First-principles data

DFT-r2SCAN run on Σ15 (5-12)[11-2] symmetric tilt grain boundary in CsCl-type NiAl (remark: not checked against measurements) finished: work of separation (W_sep) = 3.45 J m⁻²
DFT-r2SCAN run on gallium zinc oxide (amorphous, 2 Ga per 1 Zn), Ga atom (bonded to 4 O; 2.64 Å from the defect) at an O vacancy (charge +2; the missing O was bonded to 3 Ga; nearest metals Ga at 2.4 Å, Ga at 2.5 Å, Ga at 2.6 Å, Ga at 2.8 Å and Zn at 3.0 Å) (remark: not checked against measurements; a learned potential made the glass; includes a lasting rearrangement of the glass; without the cell's charged background, about 0.2 eV higher per unit of positive charge; with the core hole its sign may differ) finished: initial-state Ga 1s core-level binding energy shift relative to the Ga average in the defect-free film = -0.07 eV, Ga 1s binding energy shift in the initial-state approximation, relative to the same atom without the defect = 0.25 eV
HSE06 ΔSCF on r2SCAN+rVV10 geometries run on gaseous 4-methylamino-3-penten-2-one (Hacnac), C atom (bonded to 3 H and N), in the isolated-molecule limit finished: carbon 1s ionisation energy referred to the vacuum level and calibrated against one measured line = 291.98 eV, C 1s binding energy shift relative to C bonded to 4 H in gas-phase CH4 = 1.14 eV
ωB97M-V//ωB97X-D3(BJ) run on the gas-phase dissociative electron attachment e⁻ + GeH2F → GeH2 + F⁻ (remark: not checked against measurements) finished: thermochemical threshold at 0 K = 0.81 eV
harmonic transition-state theory on rev-vdW-DF2 run on decomposition of surface-bound CH3C(C)CHC(C)CH to surface-bound CH3C(C)CHC(C)C and hydrogen adatom on Ru(0001) (remark: this method missed its lab check on barriers) finished: lg(k_fwd/s⁻¹) at 200 °C = 8.3, lg(k_fwd/s⁻¹) at 300 °C = 9.1, lg(k_fwd/s⁻¹) at 400 °C = 9.7, log10 of the reverse rate coefficient in s⁻¹ per surface site at 300 °C, for unit coverages of the reacting species = 8.2
r2SCAN+rVV10 run on SiH2(NMe2)2 adsorbed on hydroxylated monoclinic ZrO2(-111), with 4.5 bridging OH per nm², coverage 0.75 per nm², intact (remark: not checked against measurements; a bond of the surface opens) finished: E_ads (negative for stable adsorption) = -1.84 eV
PBEsol (partly with r2SCAN force constants) + T-matrix and Boltzmann transport run on wurtzite beryllium oxide, As_O, q = -1, defect density 1×10²⁰ cm⁻³, without phonon-carrier scattering, orientational average (remark: the same calculation in r2SCAN missed its lab check on dopants that give free carriers; the defect's scattering is probably a little low; the change in the bonds probably reaches beyond the atoms calculated) finished: lattice thermal conductivity κ_L at 300 K including only the force-constant perturbation of the defect = 189 W m⁻¹ K⁻¹
r2SCAN+rVV10 run on clean GaP(001)-2×4 with mixed dimers, neutral C atom on P's site, 2.36 nm² cell finished: avg. C-host bond length (C in atomic layer 3) = 2.02 Å, mean length of the C atom's bonds to the host (in the fifth atomic layer) = 2.01 Å, mean length of the C atom's bonds to the host (in the seventh atomic layer) = 2.02 Å
B2GP-PLYP-D3(BJ)//ωB97X-D3(BJ) run on gaseous TeOBr⁻, singlet, anion of: bromooxotellurium (remark: a ground state's spin is unsure) finished: singlet-to-triplet electronic energy change = 0.01 eV
DD-RSH-CAM + a hydrogenic model with r2SCAN's band mass run on diamond-cubic Ge in Fd-3m, Bi on Ge's site (remark: an unsure finite-size correction; spin-orbit coupling matters here, and is left out; too shallow, from the light mass at Γ; this method missed its lab check) finished: (1+/0) level relative to the valence band maximum = 0.71 eV, (1+/0) level's depth below the conduction band minimum = 0.00 eV [experiment: Ge (Fd-3m): defect level below the conduction band 12.8 meV (for Bi, donor, substitutional), defect level below the conduction band 12 meV (for Bi, donor, ground state A1)]
ωB97M-V//ωB97X-D3(BJ) run on gas-phase dissociation (CH2SiCl2)2⁻ → C2H4Cl3Si2⁻ (SMILES Cl[Si]1C[Si](Cl)(Cl)C1) + Cl, parent molecule: 1,1,3,3-tetrachloro-1,3-disilacyclobutane (remark: not checked against measurements) finished: fragmentation energy at 0 K = 2.91 eV
DFT-PBEsol run on Al4Ca in I4/mmm, anti-site disordering, LRO parameter 0.75, ordered = 1, random = 0 (remark: the lattice partly rebuilt itself on relaxing; a cell changed shape, which a film might not allow) finished: typical nearest-neighbour Ca–Ca separation = 3.73 Å, typical shortest Ca–Al distance for each Ca atom = 3.14 Å, typical nearest-neighbour Al–Al separation = 2.62 Å
ωB97M-V/SMD//B3LYP-D4 run on fourth transition state in the aqueous cleavage of the Si-N bond of Si(NH2)2F-NHSiH3 (a cluster model of silicon nitride) by NH2OH (by its O), 3 further explicit waters, etchant at 1 mol/L, associative path; at this point: H transfer finished: Si-N WBO (bond to leaving group) = 0.78, intrinsic atomic orbital (IAO) charge on the Si center = 1.82 e, IAO charge on the leaving N = -1.19 e
r2SCAN+rVV10 run on α-cristobalite SiO2(101) with 4.9 Q³ silanols/nm², C atom (in C8H14HfNO; bonded to 3 H and N; one of 2 alike) of the adsorbed product of the step O-Hf(C5H5)(NMe2)2* + MeOH → O-Hf(C5H5)(NMe2)(OMe)* + HNMe2 (earlier: HfCp(NMe2)3 binds at O-H and loses NMe2 as HNMe2), surface concentration Γ = 0.61 nm⁻² (remark: the product may have lower forms) finished: distance from C to its nearest bonded H neighbour = 1.09 Å, longest C–H bond = 1.10 Å, C-N bond distance = 1.45 Å, perpendicular height above the outermost heavy atom of the adsorbate-free substrate = 1.7 Å
transition-state theory on RPBE//r2SCAN+rVV10 run on GaN(0001) with H background coverage around the reaction site, reaction CH3* + H* → CH2* + H2(g) (elimination from an adsorbed fragment; the group's H leaves with the other site's H) at two neighbouring top atoms (Ga-CH3 and Ga-H), 0.75 ML H coverage, 1.05 nm² surface cell (remark: not checked against measurements) finished: log10 of the rate constant in s⁻¹ at 700 °C = -0.3, log10 of the rate constant in s⁻¹ at 900 °C = 1.8, log10 of the rate constant in s⁻¹ at 1100 °C = 3.2
ωB97M-V//ωB97X-D3(BJ) run on gas-phase dissociative ionization e⁻ + SnMe3(OMe) → SnMe2(OMe)⁺ + CH3 + 2 e⁻ (remark: not checked against measurements) finished: thermochemical threshold at 0 K = 9.46 eV